Simulation summary

* bare Ni(111) slab, surface Ni atom (bonded to 9 Ni; level with the surface's top heavy atom; one of 16 alike): PBEsol ΔSCF on r²SCAN+rVV10 geometries (remark: about the mean of a spin-split line) E$_B$(Ni 2p3/2) − E$_B$(substrate Ni 2p3/2) -0.36 eV
* non-crystalline In–Ga–Zn oxide with [In]:[Ga]:[Zn] = 2:2:1, O atom (bonded to 2 Ga and 1 Zn; 2.23 Å from the defect) at interstitial H (charge -1; as H on metal; nearest metals Zn at 1.8 Å, In at 1.8 Å, Ga at 2.5 Å, Ga at 3.1 Å and In at 3.2 Å): HSE06 on r²SCAN geometries (remark: such values missed their lab check; a learned potential made the glass; usually not the lowest form at this charge) ¹⁷O quadrupolar coupling constant C_Q 5.80 MHz
* amorphous In-Ga-Zn oxide (In:Ga:Zn = 4:2:3), In atom (bonded to 6 O; 2.67 Å from the defect) at interstitial H (charge +1; as a hydroxyl; nearest metals In at 2.7 Å, Ga at 2.7 Å, In at 2.8 Å, In at 2.8 Å and Ga at 3.2 Å): HSE06 on r²SCAN geometries (remark: such values missed their lab check, which had only other elements; a learned potential made the glass) C_Q (e²qQ/h) of ¹¹⁵In 121 MHz
* polar orthorhombic (Pca21) Hf0.5Zr0.5O2 with Gd on 6.25% of the cation sites and Ta on 6.25% of the cation sites, stress-free, one quasi-random Hf14Zr14Gd2Ta2O64 cell, uniform polarization reversal with oxygen crossing the cation planes, through Pbcm: DFT (LDA) (remark: not checked against measurements) transition-state energy for polarization switching, relative to the initial polar state 140.6 meV per formula unit, reaction energy of polarization switching, E$_{final}$ − E$_{initial}$, without dopant rearrangement 0.2 meV per formula unit, spontaneous polarisation along c, taken as half the switched charge 66.7 μC cm⁻²
* gas-phase reaction WF5(hmds) → WF5 + hmds, hmds: bis(trimethylsilyl)amido: a collision-limit estimate on CCSD(T)//PBE0-D3(BJ) (remark: not checked against measurements) log10 of an upper bound on the high-pressure rate constant in s⁻¹ at 200 °C -17.9, log10 of an upper bound on the high-pressure rate constant in s⁻¹ at 300 °C -11.0, log10 of an upper bound on the high-pressure rate constant in s⁻¹ at 400 °C -6.1
* gaseous Ir(MeCp)2, name: bis(methylcyclopentadienyl)iridium: ωB97M-V//ωB97X-D3(BJ) energy of the optimised cation relative to the vertically ionised molecule -0.72 eV
* BH$_2$ adsorbed on B-precovered Mo(110) with 23.2 B atoms per nm², 1.12 nm² surface supercell: rev-vdW-DF2 (remark: this method missed its lab check on clean surfaces; an adsorbed state may be short-lived) E$_f$ (vs. BH$_3$(g), H$_2$(g)) -1.68 eV, adsorption energy penalty vs. the clean surface (positive = weaker binding) 0.79 eV
* non-crystalline InGaZnO$_4$, O atom (bonded to 1 In, 1 Ga and 1 Zn at 1.85 to 2.01 Å), pristine structure from quench run 1: HSE06 on r²SCAN geometries (remark: such values missed their lab check; a learned potential made the glass) ¹⁷O quadrupolar coupling constant C_Q 5.44 MHz
* AlTi [P4/mmm], diffusion of interstitial carbon, along the fastest axis, parallel to the (001) plane, CH$_4$ and H$_2$ partial pressures of 1 bar each, dilute-solution approximation, compound formation neglected: PBEsol + harmonic transition-state theory on rescaled r²SCAN geometries and vibrations (remark: not checked against measurements; run without spin, though r2SCAN would give the crystal moments; reaching this path from the most stable site may cost more; beyond the dilute limit, so only a formal value) log10 permeability in atoms/(m·s) at 100 °C -8.0, log10 permeability in atoms/(m·s) at 400 °C 8.0, log10 permeability in atoms/(m·s) at 800 °C 15.8
* H$_2$O + Si(OSiH$_3$)$_3$(NHSiH$_3$) → SiH$_3$(NH$_2$) + Si(OH)(OSiH$_3$)$_3$ (in water), solutes in molecular (undissociated) form, 1 M in pure water, implicit solvation only: DLPNO-CCSD(T)/CBS//B3LYP-D4 plus ωB97M-V/SMD solvation (remark: checked against only a few measurements) Gibbs free energy of reaction at 25 °C -34.4 kJ/mol
* reaction Cu(dmap)2* → Cu(CH3N(CH3)CH2C(CH3)O)(dmap)* + H* on Al-terminated θ-CuAl2(001) precovered with 3.8 CH3 per nm², 1.83 nm² cell, dmap: 1-dimethylamino-2-propoxide: optB88-vdW//rev-vdW-DF2 (remark: the same calculation in rev-vdW-DF2 missed its lab check on clean surfaces' barriers; the barrier may be too high, as the path starts above the reactants' lowest state; the surface itself rearranges; the layer rearranges into a higher form than its reference, and a lower one may exist; the search may have missed a lower arrangement of the layer) apparent activation barrier, referenced to the gas-phase reactant -3.18 eV
* SiO$_2$(101) (α-cristobalite, single SiOH: 4.9 nm⁻²), Cl atom (in Cl2Si; bonded to Si; one of 2 alike) of reacted SiCl2 (turned into Cl2HOSi (with OH from the slab, on Si)), areal coverage of 0.61 per square nanometer: r²SCAN ΔSCF on r²SCAN+rVV10 geometries (remark: not checked against measurements; other products may be lower) Cl 2p3/2 binding energy shift relative to Cl bonded to Si in gas-phase SiCl$_2$ -0.57 eV, Cl 2p3/2 BE shift, initial-state part (reference: Cl bonded to Si in gas-phase SiCl$_2$) 0.00 eV, screening contribution to the Cl 2p3/2 binding energy shift with respect to Cl bound to Si in gaseous SiCl$_2$ -0.57 eV
* diamond cubic Si [Fd-3m], vacancy on Si's site, charge +2, no free-carrier scattering: PBEsol (partly with r²SCAN force constants) + T-matrix and Boltzmann transport (remark: the same calculation in r2SCAN missed its lab check on dopants that give free carriers; the change in the bonds probably reaches beyond the atoms calculated; rough, as it's largely extrapolated to long waves; from a small supercell, whose images affect the defect strongly; a lower structure may have been missed; this charge state may not be the stable one; rough, as an atom is too loosely held to be harmonic; sensitive to a small gap between the defect's levels) κ$_{lat}$(300 K) at a defect concentration of 1×10²¹ cm⁻³ 11.2 W/m·K
* the aqueous cleavage of the Si-O bond of Si(OH)3-OSi(OH)3 (a cluster model of SiO2) by F⁻, 1 further explicit water, etchant at 1 mol/L, associative path: ωB97M-V/C-PCM//B3LYP-D4 (remark: this method missed its lab check; the change with temperature is unreliable; with so few waters the separated reactants lie too high, so the etchant seems too reactive) per-bond log10 TST rate (rate in s⁻¹) for 1 M etchant at T = 80 °C 5.5
* wurtzite AlN doped with 33.3% Lu on the cation sites, (0001) film, -1% biaxial strain, Al$_{32}$Lu$_{16}$N$_{48}$ SQS cell, homogeneous polarization switching via the h-BN-like structure: DFT (LDA) (remark: not checked against measurements) transition-state energy for polarization switching, relative to the initial polar state 353.4 meV per formula unit, reaction energy of polarization switching, E$_{final}$ − E$_{initial}$, without dopant rearrangement 2.1 meV per formula unit, spontaneous polarisation along c, taken as half the switched charge 115.8 μC cm⁻²
* interstitial N in a heterostructure of monoclinic HfO$_2$(010) between Pt(111) electrodes, interface #1, 1.2 Å from the electrode's outermost atomic layer, 9.4×10¹³/cm²: hybrid DFT (HSE06) (remark: one site in one model; run without spin) defect-to-electrode electron transfer (Bader charge analysis) -0.88, nitrogen Bader charge -1.03 e
* gaseous GaH2, name: gallium dihydride: ωB97M-V without VV10//ωB97X-D3(BJ) (remark: not checked against measurements) mean static electronic polarizability ⟨α⟩ 5.87 Å³
* 4H-SiC [P6$_3$mc], nickel interstitial (Ni$_{\mathrm{i}}$), 4H polytype, charge +2, spin 1, about C3v symmetry, nucleus: Ni with 6 C at 2.08 to 2.26 Å and 6 Si at 2.15 to 2.56 Å, part of the defect and with the most spin: hybrid DFT (HSE06) Voronoi atomic spin population ρ 1.302 electrons, s-projected spin magnetization within the atom's PAW sphere -0.001 electrons, integrated p spin density inside the atomic PAW sphere -0.004 electrons, N$_d$↑ − N$_d$↓ in the atom's PAW sphere 1.303 electrons
* bare Cu2O(111), ordered monolayer of the phosphonic acid C11H25O4P (R-PO(OH)2 → RPO3H* + H*, R = 11-hydroxyundecyl, H* on a surface anion): BEEF-vdW on rev-vdW-DF2 geometries (remark: this kind of calculation missed its lab check; a non-stoichiometric surface may be more stable; at one density or more, not every molecule is bonded to the surface; at one density or more, protons moved, so the layer isn't quite the equation's product; at one density or more, includes a rearrangement of the surface) more stable of the coverages 3.23 and 4.84 by energy per molecule 3.23 molecules/nm²
* transition state of the gas-phase silylation Ru(CH3)Cp(CO)2 + SiH4 → Ru(SiH3)Cp(CO)2 + CH4, singlet reaction channel: ωB97X-D3(BJ) distance between the Ru and C atoms of the bond being broken 2.17 Å, Mayer bond index of the breaking Ru···C bond 0.81, distance between the H and Si atoms of the bond being broken 1.90 Å, Mayer bond index of the breaking H···Si bond 0.27, length of the forming Ru–Si bond 2.40 Å, Mayer bond order of the forming Ru-Si bond 0.82
* clean TiN(100) surface, reaction [C2H3O2]* + Zr(NMe2)4 → NMe2* + [C2H3O2]Zr(NMe2)3* (Zr(NMe2)4 = tetrakis(dimethylamido)zirconium) at a full inhibitor layer of acetic acid (bound by AcOH → C2H3O2* + ½ H2; 5.6 per nm²), surface cell area 1.78 nm², p = 10 Pa: transition-state theory on r²SCAN+rVV10 (remark: not checked against measurements; a higher saddle may lie on the way; an unconfirmed saddle; its electronic state is in doubt; the product can fall back, so it assumes a further step that takes 1 s; with estimated vibrations) log10 of the net rate per site in s⁻¹ at 150 °C, ignoring competing reactions -24.3, log10 of the net rate per site in s⁻¹ at 250 °C, ignoring competing reactions -23.2, log10 of the net rate per site in s⁻¹ at 350 °C, ignoring competing reactions -22.8
* the reaction NHCHCHN* → NCHCHN* + H* on Al/Ni-terminated NiAl(110): RPBE//rev-vdW-DF2 (remark: not checked against measurements) reaction energy relative to isolated adsorbed species, without coadsorbate interactions 0.09 eV
* beta-Ga$_2$O$_3$ [C2/m], vacancy-fluorine pair (V$_{\mathrm{O}}$–F$_{\mathrm{O}}$), charge +1, on the O site with 3 Ga at 1.84 to 1.94 Å, atom: Ga with 2 O at 1.87 to 1.89 Å, 1 F at 2.05 Å and 1 Ga at 2.49 Å, 1.5 Å from the defect: HSE06 ΔSCF on r²SCAN geometries (remark: such values missed their lab check, which had only other elements) ΔE$_B$(Ga 2p) relative to the same site in the perfect lattice 0.48 eV, Ga 2p core-level shift with respect to the site-averaged pristine bulk value 0.53 eV
* bare RuAl(110), surface Ru atom (bonded to 6 Al and 4 Ru, and to Cl of the adsorbate; 0.2 Å above the adsorbate-free surface's top heavy atom; one of 3 alike) beside intact adsorbed SnCl4, coverage 1.00 per nm²: r²SCAN ΔSCF on r²SCAN+rVV10 geometries (remark: its lab check passed, but had no case like this; partly dissociated, with a bond stretched by over 18%; its calibration, in a metal, may not carry over; at best metastable, as a reacted form is lower) Ru 3d5/2 core-electron binding energy (CEBE) from E$_F$ on a scale anchored to one measured line 278.84 eV